Simulation summary

BrCl$_{3}$Nb [C2/m, monoclinic], neutral Xe in an interstitial position, periodic cell with 30 atoms by r2SCAN+D3(BJ) → largest displacement of a host atom 1.138 angstrom
Y3Rh2 [R-3], neutral H interstitial, 30-atom cell by r²SCAN → largest displacement of a host atom 0.083 angstrom
LaPt3B [Pm], neutral Pt vacancy (12-fold site), 30-atom cell by r²SCAN → largest displacement of a host atom 0.122 angstrom
MnSn$_{4}$ intermetallic [Fmmm, orthorhombic], neutral native Mn interstitial, periodic cell with 30 atoms by GGA-PBEsol → largest displacement of a host atom 0.100 angstrom
Ga$_{8}$N$_{3}$P$_{3}$Sb$_{2}$ [Pm, monoclinic], neutral native N interstitial, periodic cell with 32 atoms by GGA-PBEsol → largest displacement of a host atom 1.849 angstrom
AsLa$_{6}$P$_{2}$Se$_{3}$ [C2/m, monoclinic], neutral He in an interstitial position, periodic cell with 36 atoms by r²SCAN → largest displacement of a host atom 0.073 angstrom
K$_{2}$Y$_{4}$Cu$_{4}$Se$_{9}$ (potassium yttrium copper selenide) [C2/m, monoclinic], neutral native Se interstitial, periodic cell with 38 atoms by r²SCAN → largest displacement of a host atom 1.168 angstrom
Ta$_{2}$MoAlN$_{2}$ (tantalum molybdenum aluminum nitride) [P2$_{1}$/m, monoclinic], neutral Mo-site vacancy, periodic cell with 24 atoms by r²SCAN → largest displacement of a host atom 0.265 angstrom
NbCrN [P4/nmm], neutral N interstitial, 24-atom cell by r²SCAN → largest displacement of a host atom 0.275 angstrom
VPdNi$_{4}$ intermetallic [F$\bar{4}$3m, cubic], neutral N in an interstitial position, periodic cell with 24 atoms by r²SCAN → largest displacement of a host atom 0.458 angstrom
Sr3Pd4Sb4 [Immm], neutral Pd interstitial, 33-atom cell by r²SCAN → largest displacement of a host atom 0.440 angstrom
InAl$_{5}$P$_{6}$ (indium aluminum phosphide) [C222, orthorhombic], neutral Cu in an interstitial position, periodic cell with 24 atoms by r²SCAN → largest displacement of a host atom 0.065 angstrom
Nb$_{2}$Ti$_{3}$C$_{5}$ (niobium titanium carbide) [C2/m, monoclinic], neutral H in an interstitial position, periodic cell with 30 atoms by r²SCAN → largest displacement of a host atom 0.103 angstrom
CuZnCr$_{4}$S$_{8}$ (copper zinc chromium sulfide) [F222, orthorhombic], neutral native S interstitial, periodic cell with 28 atoms by GGA-PBEsol → largest displacement of a host atom 1.063 angstrom
S$_{5}$SeZn$_{6}$ [C222, orthorhombic], neutral O in an interstitial position, periodic cell with 24 atoms by HSE → largest displacement of a host atom 0.488 angstrom
BaGeOsO6 [P312], neutral Cu interstitial, 27-atom cell by r²SCAN → largest displacement of a host atom 0.431 angstrom
BiGeNaTe$_{3}$ [P3m1, trigonal], neutral native Ge interstitial, periodic cell with 24 atoms by r²SCAN → largest displacement of a host atom 0.366 angstrom
Al$_{2}$As$_{3}$Ga$_{3}$N$_{2}$ [Cm, monoclinic], neutral native As interstitial, periodic cell with 40 atoms by r²SCAN → largest displacement of a host atom 1.092 angstrom
In$_{2}$AlP$_{3}$ (indium aluminum phosphide) [C222, orthorhombic], neutral native Al interstitial, periodic cell with 24 atoms by r²SCAN → largest displacement of a host atom 0.111 angstrom
AsN$_{2}$SZr$_{4}$ [P$\bar{6}$m2, hexagonal], neutral native N interstitial, periodic cell with 32 atoms by r²SCAN → largest displacement of a host atom 0.174 angstrom
Au$_{2}$BaSe$_{4}$Si [I222, orthorhombic], neutral Si antisite on the Au site, periodic cell with 32 atoms by r²SCAN → largest displacement of a host atom 0.801 angstrom
VW intermetallic [Pm$\bar{3}$m, cubic], neutral B in an interstitial position, periodic cell with 32 atoms by r²SCAN → largest displacement of a host atom 0.385 angstrom
AsFeO$_{4}$ [P$\bar{1}$, triclinic], neutral Li in an interstitial position, periodic cell with 36 atoms by r²SCAN → largest displacement of a host atom 0.161 angstrom
MnCr2GeSe6 [R3], neutral Cr interstitial, 30-atom cell by r²SCAN → largest displacement of a host atom 2.523 angstrom
MgGa$_{2}$HfO$_{6}$ (magnesium gallium hafnium oxide) [R3, rhombohedral], neutral Cu in an interstitial position, periodic cell with 40 atoms by r²SCAN → largest displacement of a host atom 0.323 angstrom
Mg$_{5}$Zn intermetallic [P4/mmm, tetragonal], neutral O in an interstitial position, periodic cell with 54 atoms by r²SCAN → largest displacement of a host atom 0.093 angstrom
MgSn$_{3}$Zn$_{2}$O$_{6}$ (magnesium tin zinc oxide) [Cm, monoclinic], neutral Cu in an interstitial position, periodic cell with 24 atoms by r2SCAN+D3(BJ) (remark: doubtful: a label or description may not fit the structure that was computed) → largest displacement of a host atom 0.136 angstrom
IrCoPbO$_{6}$ (iridium cobalt lead oxide) [P312, trigonal], neutral native O interstitial, periodic cell with 27 atoms by r²SCAN → largest displacement of a host atom 0.802 angstrom
Hf$_{6}$Al$_{2}$N (hafnium aluminum nitride) [Fm$\bar{3}$m, cubic], neutral C in an interstitial position, periodic cell with 36 atoms by r²SCAN → largest displacement of a host atom 0.072 angstrom
In2GaAl3As6 [P31m], neutral H interstitial, 36-atom cell by r²SCAN → largest displacement of a host atom 0.490 angstrom
F$_{2}$OSb$_{2}$Sr$_{2}$Zr$_{2}$ [I4/mmm, tetragonal], neutral native F interstitial, periodic cell with 36 atoms by r²SCAN → largest displacement of a host atom 0.510 angstrom
Sb3Te2S [P-3m1], neutral B interstitial, 48-atom cell by r2SCAN+D3(BJ) → largest displacement of a host atom 1.424 angstrom